DFT results

r2SCAN+SOC run on V11Ir (Immm, no. 71) (remark: doubtful: it includes the strain energy of another functional's geometry) finished: enthalpy of formation = -0.21 eV per atom
MS-PBEl run on Sc2InAlN4 (P4mm) finished: harmonic average of the effective mass of holes over crystal directions = 0.569 m_e
BEEF-vdW run on Ti2TaZn6 (P6/mmm, no. 191), Ag dopant on a Zn site (Ag_Zn), on 1 of 18 sublattice sites finished: density of states within about 0.4 eV of the Fermi energy = 0.744 states/eV per atom
rev-vdW-DF2 run on Zr2N2ClI (Pmm2, no. 25) finished: atomic volume = 22.0 Å3/atom
r²SCAN run on SrCa8Pd6 (R-3, no. 148), neutral Pd vacancy (V_Pd), pure-element reservoirs, 30-atom supercell finished: E_f = 1.62 eV
optB88-vdW run on La2Al2Se (R-3m) finished: density of states within about 0.2 eV of the Fermi energy = 0.442 states/eV per atom
PBEsol run on MgHgZn2S4 (Cm, no. 8) finished: transverse wave speed cT in a polycrystalline solid = 2.222 km s⁻¹, θD from the mean sound velocity = 267.5 K
HSE03 run on Ru2GaB (P21/m) finished: density of states within about 0.4 eV of the Fermi energy = 0.292 states/eV per atom
DD-r2SCANH run on BaZnO2 (Cmcm, no. 63) finished: theoretical bandgap energy = 4.90 eV
r²SCAN run on Co3Cu (11-20) (R-3m, no. 166), d_slab = 7.4 Å finished: vacuum work function = 4.47 eV
PET-OMat-S (machine-learned potential) run on MgZr12Al3 (P4/mmm, no. 123), Sn dopant on an Al site (Sn_Al) (site 1 of 2), on 1 of 6 sublattice sites finished: substitutional energy = -0.26 eV
PBEsol run on LiO2Cl, Br dopant on a Cl site (Br_Cl) in a sheet, on 1 of 8 sublattice sites (remark: doubtful) finished: IP = 5.19 eV
r2SCAN+rVV10 run on Na2AgTlF6 (R3, no. 146), In dopant on a Tl site (In_Tl), on 1 of 4 sublattice sites finished: substitutional energy = -3.22 eV
r²SCAN run on Sc3GeS2 (11-20) (P-3m1, no. 164), d_slab = 7.4 Å finished: surface energy σ = 1.30 J m-2
r2SCAN+SOC run on SrAuZn3 (I4mm, no. 107), neutral Sr vacancy (V_Sr), periodic cell with 25 atoms finished: density of states within about 0.4 eV of the Fermi energy = 0.440 states/eV per atom
PET-OMat-S (machine-learned potential) run on Na2LaReN4 (C2) finished: atomic volume = 17.9 Å3/atom